{"compound": "WTiB", "space_group": "Fmmm", "method": "r²SCAN", "perceptual lightness L*": 78, "CIE a*": -2, "b*": 2, "C*": 3}
{"compound": "CuPdSb4", "space_group": "P2_1/c", "method": "r²SCAN", "perceptual lightness L*": 85, "CIE a*": 0.00, "b*": -2, "C*": 2}
{"compound": "AgPt3Sr2Sb4", "space_group": "P-4m2", "method": "r²SCAN", "perceptual lightness L*": 68, "CIE a*": 10, "b*": 1, "C*": 10}
{"compound": "PaOBr2", "space_group": "R3m", "method": "r²SCAN+rVV10", "perceptual lightness L*": 43, "CIE a*": -2, "b*": -9, "C*": 9}
{"compound": "Zn2PtNi", "space_group": "Pmmn", "method": "r²SCAN", "perceptual lightness L*": 80, "CIE a*": -1, "b*": 2, "C*": 2}
{"compound": "Au5MgSc4", "space_group": "P4/mmm", "method": "r²SCAN", "perceptual lightness L*": 74, "CIE a*": 8, "b*": 15, "C*": 17}
{"compound": "Pt9Zr2Hf", "space_group": "P4/mmm", "method": "r²SCAN", "perceptual lightness L*": 79, "CIE a*": 4, "b*": -3, "C*": 5}
{"compound": "Zn4RhNi3", "space_group": "Pmmm", "method": "r²SCAN", "perceptual lightness L*": 81, "CIE a*": -2, "b*": 9, "C*": 10}
{"compound": "InIrRhY", "space_group": "F-43m", "method": "r²SCAN", "perceptual lightness L*": 74, "CIE a*": 4, "b*": 2, "C*": 4}
{"compound": "NbNi2TeSe2", "space_group": "P21/m", "method": "r²SCAN+rVV10", "perceptual lightness L*": 71, "CIE a*": 1, "b*": -3, "C*": 3}
{"compound": "PdTlSe", "space_group": "C2/m", "method": "r²SCAN+rVV10", "perceptual lightness L*": 76, "CIE a*": 0.00, "b*": 2, "C*": 2}
{"compound": "Ru4Ca3Ge4", "space_group": "I-43m", "method": "r²SCAN", "perceptual lightness L*": 71, "CIE a*": 0.00, "b*": 8, "C*": 8}
{"compound": "Sn4Co", "space_group": "Fdd2", "method": "r²SCAN", "perceptual lightness L*": 85, "CIE a*": -1, "b*": -1, "C*": 1}
{"compound": "NbBe12", "space_group": "I4/mmm", "method": "r²SCAN", "perceptual lightness L*": 76, "CIE a*": 2, "b*": 6, "C*": 6}
{"compound": "La6PtGa2", "space_group": "P-62m", "method": "r²SCAN", "perceptual lightness L*": 82, "CIE a*": -1, "b*": 3, "C*": 3}
{"compound": "MoP (molybdenum monophosphide)", "space_group": "P-6m2", "method": "r²SCAN", "perceptual lightness L*": 74, "CIE a*": 1, "b*": -1, "C*": 2}
{"compound": "AlGa6Zr", "space_group": "Cmmm", "method": "r²SCAN", "perceptual lightness L*": 87, "CIE a*": 0.00, "b*": 0.00, "C*": 0.00}
{"compound": "Pt2Sr2Sb", "space_group": "Immm", "method": "r²SCAN+rVV10", "perceptual lightness L*": 76, "CIE a*": -1, "b*": 8, "C*": 8}
{"compound": "Ga4ZnIr3Y2", "space_group": "P-4m2", "method": "r²SCAN", "perceptual lightness L*": 78, "CIE a*": 7, "b*": 0.00, "C*": 7}
{"compound": "GaIr6Fe", "space_group": "P4/mmm", "method": "r²SCAN", "perceptual lightness L*": 88, "CIE a*": -1, "b*": 1, "C*": 2}
{"compound": "Sn4Pt3Ir", "space_group": "P2/m", "method": "r²SCAN", "perceptual lightness L*": 78, "CIE a*": 2, "b*": 2, "C*": 3}
{"compound": "MoHfAs4", "space_group": "Cm", "method": "r²SCAN", "perceptual lightness L*": 76, "CIE a*": 1, "b*": 1, "C*": 1}
{"compound": "Zn5Au2Cu5", "space_group": "C2/m", "method": "r²SCAN", "perceptual lightness L*": 85, "CIE a*": 10, "b*": 11, "C*": 15}
{"compound": "Zn2Ag10Ca", "space_group": "Fmmm", "method": "r²SCAN", "perceptual lightness L*": 94, "CIE a*": 0.00, "b*": 3, "C*": 3}